r²SCAN+SOC run on monoclinic Ag1 Te2 Tl1 (space group C2/m) finished: density of electronic states g(E) within roughly 0.4 eV on either side of the Fermi level = 0.624 states/eV per atom